Crystal & Case & Theory & Remark & Result \\
\hline
short-circuited TiN(111)/Pca2_1-HfO$_2$(001)/TiN(111) heterostructure with each electrode terminated by its Ti plane & 8 cation planes thick, rock-salt TiN strained to fit the film, abrupt single-domain model, polarization counted from cubic fluorite, with 1/2 O removed and 1/2 N added for each outermost cation at its top interface, polarized away from the top interface & RPBE on r2SCAN+rVV10 geometries & not checked against measurements; includes any change in the interface's reconstruction & energy change from the stoichiometric interface (relative to O2 and N2 at 0 K, uncorrected) 1.84 eV per O replaced \\
short-circuited Mo(110)/HfO$_2$(001)/Mo(110) capacitor with a polar Pca2_1 film & 8 cation planes, body-centred cubic Mo strained to fit the film, ideally sharp interfaces, monodomain, P taken relative to cubic fluorite, top interface with 1/2 N added and 1/2 O removed per outermost cation, P toward the top interface & PBEsol on r2SCAN+rVV10 geometries & not checked against measurements; includes any change in the interface's reconstruction & energy change from the stoichiometric interface (relative to O2 and N2 at 0 K, uncorrected) 1.96 eV per O replaced \\
short-circuited Ir/o-Hf$_{0.5}$Zr$_{0.5}$O$_2$/Ir heterostructure (polar Pca2_1 phase, all layers (111)-oriented) & 6 cation planes thick, ordered alloy, fcc Ir strained to fit the film, abrupt single-domain model, polarization counted from cubic fluorite, with 1/2 O removed and 1/2 F added for each outermost cation at its top interface, polarized toward the top interface & PBEsol on r2SCAN+rVV10 geometries & not checked against measurements; includes any change in the interface's reconstruction & energy change from the stoichiometric interface (relative to O2 and F2 at 0 K, uncorrected) -0.47 eV per O replaced \\